Computed values

Within r²SCAN, hexagonal CaCu<sub>2</sub>Al (P6<sub>3</sub>/mmc, no. 194) is found to have a D<sub>calc</sub> of 4.195 g cm⁻³, a nearest-neighbor distance averaged over all atoms of 2.564 Å, an a-axis length of 4.220 Å, a cell length c of 9.964 Å and an average Ca-site bond length (14 nearest neighbors) of 3.286 Å.
Within r²SCAN, cubic Ti<sub>3</sub>Pd (Pm-3n, no. 223) is found to have a D<sub>calc</sub> of 6.482 g cm⁻³, a nearest-neighbor distance averaged over all atoms of 2.595 Å, an a-axis length of 5.041 Å and an average Pd-site bond length (12 nearest neighbors) of 2.818 Å. As measured, it has a = 5.055 Å (A15).